Crystal  Space group  measured  Functional  Result
AlF6V  R-3  -  r²SCAN+U  magnetisation 0.25 T
Ba8Rh3S  R-3m  -  r²SCAN+rVV10  magnetisation 0.046 T; spin polarisation at Fermi level -8 %
double perovskite IrLa2NiO6  -  -  DFT (r2SCAN)  magnetisation 0.28 T; spin polarisation at Fermi level -98 %
BaGa2Sr2Zn2  R-3m  -  r²SCAN+rVV10  magnetisation 0.036 T; spin polarisation at Fermi level 49 %
MgNi2O4  I41/amd  -  DFT (r2SCAN)  magnetisation 0.34 T; spin polarisation at Fermi level 100 %
Ca2BiPtO6  P21/c  -  DFT (r2SCAN)  magnetisation 0.087 T; spin polarisation at Fermi level 26 %
Ag3CrF7  Cm  -  DFT (r2SCAN)  magnetisation 0.16 T; spin polarisation at Fermi level 100 %
FeH10C8O12  P-1  -  r²SCAN+U+rVV10  magnetisation 0.17 T
Br2FNp  R3m  -  r²SCAN+rVV10  magnetisation 0.45 T
Mn2PtTi  P4/mmm  -  DFT (r2SCAN)  magnetisation 1.15 T; spin polarisation at Fermi level -85 %
La3N2  P-3m1  -  r²SCAN+rVV10  magnetisation 0.073 T; spin polarisation at Fermi level -17 %
Ba2NiPt  R3m  -  r²SCAN+rVV10  magnetisation 0.014 T; spin polarisation at Fermi level -38 %
F5Mn  P21  -  r²SCAN+rVV10  magnetisation 0.32 T
Fe7Zn  I4/mmm  -  DFT (r2SCAN)  magnetisation 2.23 T; spin polarisation at Fermi level -59 %
Fe3P  I-4  saturation magnetisation = 1.19 T (tetragonal, 293 K)  DFT (r2SCAN)  magnetisation 1.79 T; spin polarisation at Fermi level -36 %
FO5V3  Pmn21  -  DFT (r2SCAN)  magnetisation 0.51 T; spin polarisation at Fermi level 100 %